Computed values

Q: What does r2SCAN give for O vacancy with 2 added F atoms near the amorphous HfO2/amorphous InGa3Zn2O8 interface (2.0 Å into the amorphous HfO2 from interface 1) (remark: one site in one model; includes a wider rearrangement of the stack; a lower structure may be missing; not checked against measurements)?
A: The passivation reaction energy (negative if exothermic) exchanging atoms with F2 molecules (Fermi level at mid-gap of amorphous InGa3Zn2O8) is -4.39 eV and the passivation reaction energy (negative if exothermic) from 2 HF, releasing H2 (Fermi level at mid-gap of amorphous InGa3Zn2O8) is 1.25 eV.

Q: What does r2SCAN give for oxygen vacancy with incorporated fluorine near the interface between amorphous HfO2 and the amorphous InGaZn4O7 beneath it (0.9 Å into the amorphous InGaZn4O7 from interface 2) (remark: one site in one model; not checked against measurements)?
A: The passivation reaction energy (negative if exothermic) exchanging atoms with F2 molecules (Fermi level at mid-gap of amorphous InGaZn4O7) is -5.07 eV and the passivation reaction energy (negative if exothermic) from HF, releasing 1/2 H2 (Fermi level at mid-gap of amorphous InGaZn4O7) is -2.25 eV.

Task: estimate the HISS result for the oxygen vacancy complexed with 2 F in the vicinity of the interface of amorphous Al2O3 with bixbyite-type In2O3(001) (7.3 Å into the bixbyite In2O3 from interface 1) (remark: one site in one model; not checked against measurements).
Answer: passivation reaction energy (negative if exothermic) exchanging atoms with F2 molecules (Fermi level at mid-gap of bixbyite In2O3) -5.28 eV and passivation reaction energy (negative if exothermic) from 2 HF, releasing H2 (Fermi level at mid-gap of bixbyite In2O3) 0.80 eV

Q: What does r2SCAN give for an O vacancy decorated with 2 F near the interface of amorphous SiO2 on amorphous InGaZnO4 (model no. 2) (5.7 Å into the amorphous SiO2 from interface 2) (remark: one site in one model; not checked against measurements)?
A: The passivation reaction energy (negative if exothermic) exchanging atoms with F2 molecules (Fermi level at mid-gap of amorphous InGaZnO4) is -8.55 eV and the passivation reaction energy (negative if exothermic) from 2 HF, releasing H2 (Fermi level at mid-gap of amorphous InGaZnO4) is -2.91 eV.